We ran PBEsol on SrSc₂S₄ (I422) (on the lattice of SrAl2S4) and found that its harmonic mean of the directional hole effective masses is 1.848 m_0, its second-order elastic constant C11 is 71.23 GPa, its second-order elastic constant C12 is 13.02 GPa, its second-order elastic constant C13 is 35.60 GPa and its second-order elastic constant C33 is 158.2 GPa.